Computed values

| Formula | Space group | Case | Theory | Remark | Formation enthalpy [eV] |
|---|---|---|---|---|---|
| ordered Ge0.25Si0.75 | P3m1 | neutral Si vacancy (next to 1 Ge and 3 Si), 72-atom host supercell, Si-rich regime | DFT (LDA) | doubtful: it includes the strain energy of another functional's geometry | 3.11 |